Relaxed structures from a DFT study of the gas-phase silylation Sc(Me-amd)Cp2 + Si2H6 → Sc(SiH3)Cp2 + SiH3N(C(CH3)(NCH3))(CH3); Me-amd: N,N'-dimethylacetamidinate

They can include metastable forms and fragments. Learned potentials proposed many of the starting structures.

The products' complex (14 C, 25 H, 2 N, 1 Sc and 2 Si atoms, singlet), relaxed in ωB97X-D3(BJ):
44
pbc="F F F"
Sc 0.635 -0.737 -0.56
C -2.362 0.873 2.435
H -2.685 1.827 2.883
H -1.606 0.404 3.082
H -3.222 0.193 2.401
N -1.848 1.042 1.077
C -0.688 1.713 0.833
C -0.164 2.64 1.898
H 0.755 3.147 1.587
H 0.058 2.055 2.803
H -0.923 3.39 2.168
N -0.148 1.499 -0.331
C 0.815 2.434 -0.903
H 0.596 2.536 -1.976
H 0.765 3.439 -0.457
H 1.849 2.064 -0.814
C 1.413 -0.688 1.835
H 0.707 -0.417 2.62
C 2.264 0.182 1.122
H 2.354 1.258 1.273
C 2.984 -0.581 0.17
H 3.729 -0.201 -0.53
C 2.601 -1.94 0.333
H 2.98 -2.787 -0.239
C 1.628 -2.005 1.351
H 1.134 -2.907 1.713
C 1.743 -1.562 -2.628
H 2.791 -1.856 -2.587
C 1.26 -0.259 -2.899
H 1.873 0.612 -3.132
C -0.159 -0.305 -2.861
H -0.829 0.538 -3.027
C -0.547 -1.624 -2.538
H -1.568 -1.992 -2.436
C 0.634 -2.4 -2.384
H 0.669 -3.455 -2.11
Si -2.904 0.883 -0.344
H -2.506 -0.054 -1.398
H -4.219 0.504 0.224
H -2.992 2.25 -0.923
Si -1.373 -2.135 0.589
H -1.254 -3.615 0.324
H -2.823 -1.873 0.256
H -1.414 -2.09 2.098
